FeTa3S6 [P6322] | r2SCAN meta-GGA | root-mean-square displacement of Fe along one axis at 0 K: 0.046 angstrom | root-mean-square displacement of Ta along one axis at 0 K: 0.028 angstrom | root-mean-square displacement of S along one axis at 0 K: 0.044 angstrom
KEuIrH6 [F-43m] | r2SCAN meta-GGA | root-mean-square displacement of K along one axis at 0 K: 0.055 angstrom | root-mean-square displacement of Eu along one axis at 0 K: 0.039 angstrom | root-mean-square displacement of Ir along one axis at 0 K: 0.033 angstrom | root-mean-square displacement of H along one axis at 0 K: 0.140 angstrom
Ni3Sn4 [C2/m] | r2SCAN meta-GGA | root-mean-square displacement of Ni along one axis at 0 K: 0.044 angstrom | root-mean-square displacement of Sn along one axis at 0 K: 0.036 angstrom
TiMn₃Ag₃S₈ [R-3m, #166] | r2SCAN meta-GGA | root-mean-square displacement of Ag along one axis at 0 K: 0.052 angstrom | root-mean-square displacement of Mn along one axis at 0 K: 0.047 angstrom | root-mean-square displacement of Ti along one axis at 0 K: 0.064 angstrom | root-mean-square displacement of S along one axis at 0 K: 0.057 angstrom
OsCeSi [P4/nmm, #129] | r2SCAN meta-GGA | root-mean-square displacement of Ce along one axis at 0 K: 0.035 angstrom | root-mean-square displacement of Os along one axis at 0 K: 0.029 angstrom | root-mean-square displacement of Si along one axis at 0 K: 0.046 angstrom
C₄H₁₄F₂N₂O₁₀P₂U₂ [P-1, #2] | r²SCAN+rVV10 | root-mean-square displacement of N along one axis at 0 K: 0.068 angstrom | root-mean-square displacement of H along one axis at 0 K: 0.134 angstrom | root-mean-square displacement of U along one axis at 0 K: 0.033 angstrom | root-mean-square displacement of C along one axis at 0 K: 0.070 angstrom | root-mean-square displacement of P along one axis at 0 K: 0.048 angstrom | root-mean-square displacement of O along one axis at 0 K: 0.070 angstrom
CuPt-ordered Ga₂AsP [R3m, #160] | r2SCAN meta-GGA | root-mean-square displacement of Ga along one axis at 0 K: 0.042 angstrom | root-mean-square displacement of As along one axis at 0 K: 0.039 angstrom | root-mean-square displacement of P along one axis at 0 K: 0.047 angstrom
In₂Ir₄EuGe₄ [I-42m, #121] | r2SCAN meta-GGA | root-mean-square displacement of Eu along one axis at 0 K: 0.038 angstrom | root-mean-square displacement of Ir along one axis at 0 K: 0.028 angstrom | root-mean-square displacement of In along one axis at 0 K: 0.038 angstrom | root-mean-square displacement of Ge along one axis at 0 K: 0.038 angstrom
Fe₅K₇S₁₀ [C2/c, #15] | r²SCAN+rVV10 | root-mean-square displacement of K along one axis at 0 K: 0.066 angstrom | root-mean-square displacement of Fe along one axis at 0 K: 0.048 angstrom | root-mean-square displacement of S along one axis at 0 K: 0.059 angstrom
NbO₂ (niobium dioxide) [P2₁/c, #14] | r2SCAN meta-GGA | root-mean-square displacement of Nb along one axis at 0 K: 0.031 angstrom | root-mean-square displacement of O along one axis at 0 K: 0.056 angstrom
TlSbTe₂ (thallium antimony telluride) [R-3m, #166] | r²SCAN+rVV10 | root-mean-square displacement of Tl along one axis at 0 K: 0.045 angstrom | root-mean-square displacement of Sb along one axis at 0 K: 0.046 angstrom | root-mean-square displacement of Te along one axis at 0 K: 0.041 angstrom
RuCoSr₃O₆ [C2/c, #15] | r²SCAN+U | root-mean-square displacement of Sr along one axis at 0 K: 0.038 angstrom | root-mean-square displacement of Co along one axis at 0 K: 0.044 angstrom | root-mean-square displacement of Ru along one axis at 0 K: 0.030 angstrom | root-mean-square displacement of O along one axis at 0 K: 0.058 angstrom
BaZn₂B₂O₆ [P2₁2₁2₁, #19] | r2SCAN meta-GGA | root-mean-square displacement of Ba along one axis at 0 K: 0.041 angstrom | root-mean-square displacement of Zn along one axis at 0 K: 0.045 angstrom | root-mean-square displacement of B along one axis at 0 K: 0.055 angstrom | root-mean-square displacement of O along one axis at 0 K: 0.063 angstrom
IrY₃O₆ [R-3, #148] | r2SCAN meta-GGA | root-mean-square displacement of Y along one axis at 0 K: 0.035 angstrom | root-mean-square displacement of Ir along one axis at 0 K: 0.026 angstrom | root-mean-square displacement of O along one axis at 0 K: 0.055 angstrom
InGeWO₆ [P4₂nm, #102] | r²SCAN+U | root-mean-square displacement of In along one axis at 0 K: 0.031 angstrom | root-mean-square displacement of Ge along one axis at 0 K: 0.033 angstrom | root-mean-square displacement of W along one axis at 0 K: 0.025 angstrom | root-mean-square displacement of O along one axis at 0 K: 0.052 angstrom
BiSr₄AsO [I4mm, #107] | r²SCAN+rVV10 | root-mean-square displacement of Sr along one axis at 0 K: 0.046 angstrom | root-mean-square displacement of Bi along one axis at 0 K: 0.036 angstrom | root-mean-square displacement of As along one axis at 0 K: 0.046 angstrom | root-mean-square displacement of O along one axis at 0 K: 0.061 angstrom
Zn₂SiS₄ [I-42m, #121] | r2SCAN meta-GGA | root-mean-square displacement of Zn along one axis at 0 K: 0.048 angstrom | root-mean-square displacement of Si along one axis at 0 K: 0.048 angstrom | root-mean-square displacement of S along one axis at 0 K: 0.052 angstrom
Mn3(AsO4)2 [P21/c] | r²SCAN+U | root-mean-square displacement of Mn along one axis at 0 K: 0.048 angstrom | root-mean-square displacement of As along one axis at 0 K: 0.036 angstrom | root-mean-square displacement of O along one axis at 0 K: 0.061 angstrom
TaMnCu₆Se₈ [F-43m, #216] | r2SCAN meta-GGA | root-mean-square displacement of Cu along one axis at 0 K: 0.051 angstrom | root-mean-square displacement of Mn along one axis at 0 K: 0.044 angstrom | root-mean-square displacement of Ta along one axis at 0 K: 0.031 angstrom | root-mean-square displacement of Se along one axis at 0 K: 0.043 angstrom
tetragonal samarium vanadate [I4₁/amd, #141] | r2SCAN meta-GGA | root-mean-square displacement of Sm along one axis at 0 K: 0.031 angstrom | root-mean-square displacement of V along one axis at 0 K: 0.037 angstrom | root-mean-square displacement of O along one axis at 0 K: 0.061 angstrom
AlInZnO₄ [Cmcm, #63] | r2SCAN meta-GGA | root-mean-square displacement of Zn along one axis at 0 K: 0.043 angstrom | root-mean-square displacement of In along one axis at 0 K: 0.032 angstrom | root-mean-square displacement of Al along one axis at 0 K: 0.043 angstrom | root-mean-square displacement of O along one axis at 0 K: 0.054 angstrom
Ba3Nb2VO9 [P-3m1] | r²SCAN+U | root-mean-square displacement of Ba along one axis at 0 K: 0.035 angstrom | root-mean-square displacement of Nb along one axis at 0 K: 0.030 angstrom | root-mean-square displacement of V along one axis at 0 K: 0.037 angstrom | root-mean-square displacement of O along one axis at 0 K: 0.057 angstrom
KYW₂O₈ (potassium yttrium tungstate) [C2/c, #15] | r2SCAN meta-GGA | root-mean-square displacement of K along one axis at 0 K: 0.061 angstrom | root-mean-square displacement of Y along one axis at 0 K: 0.035 angstrom | root-mean-square displacement of W along one axis at 0 K: 0.028 angstrom | root-mean-square displacement of O along one axis at 0 K: 0.057 angstrom
InMnLa₃S₇ [P6₃, #173] | r2SCAN meta-GGA | root-mean-square displacement of La along one axis at 0 K: 0.038 angstrom | root-mean-square displacement of Mn along one axis at 0 K: 0.051 angstrom | root-mean-square displacement of In along one axis at 0 K: 0.041 angstrom | root-mean-square displacement of S along one axis at 0 K: 0.053 angstrom